Simulation summary

formula; case; method; remark; result
gaseous BH2(SiH3)⁺; doublet, cation of: (silyl)borane; ωB97X-D3(BJ); -; "central atom–ligand distance d(B–H) 1.180 Å; interatomic distance d(B-Si) 2.053 Å; θ(H–B–H) 136 deg; min ∠H-B-Si 102 deg; largest ∠H–B–Si 118 deg"
gaseous BH(NH2); name: amidohydridoboron; ωB97X-D3(BJ); -; "central atom–ligand distance d(B–H) 1.197 Å; interatomic distance d(B-N) 1.380 Å; θ(H–B–N) 125 deg"
gaseous BH2I; -; PBE0-D3(BJ); -; "boron-hydrogen bond length 1.19 Å; boron-iodine bond length 2.10 Å"
gas-phase addition of BH3 to WOCl4 to form WH(BH2O)Cl4; -; ωB97X-D3(BJ); a species has a lower, rearranged form; "B–H distance in the product (broken bond) 4.03 Å; Mayer's bond order for the ruptured boron-hydrogen bond in the reaction product 0.00; new W–H bond length in the product 1.68 Å; Mayer bond index for the W-H bond formed in the product 0.90; new B–O bond length in the product 1.36 Å; Mayer bond index for the B-O bond formed in the product 1.01"
gaseous BH3(SMe2); -; PBE0-D3(BJ); -; "central-atom-to-ligand B-H distance 1.209 Å; central-atom-to-ligand B-S distance 1.924 Å; partial charge on the central B from IAO population analysis -0.58 e; QTAIM charge on the central B 1.74 e"
gaseous BH2(OiPr); name: isopropoxyborane; ωB97X-D3(BJ); -; "central atom–ligand distance d(B–H) 1.200 Å; interatomic distance d(B-O) 1.342 Å; θ(H–B–H) 122 deg; min ∠H-B-O 117 deg; largest ∠H–B–O 120 deg"
gaseous BH(OH2); name: aquahydridoboron; ωB97X-D3(BJ); "a structure keeps a stray imaginary mode; the neutral has a lower form"; "central atom–ligand distance d(B–H) 1.231 Å; interatomic distance d(B-O) 1.632 Å; θ(H–B–O) 96 deg"
gaseous BH(OEt); name: ethoxohydridoboron; ωB97X-D3(BJ); -; "central atom–ligand distance d(B–H) 1.203 Å; interatomic distance d(B-O) 1.327 Å; θ(H–B–O) 122 deg"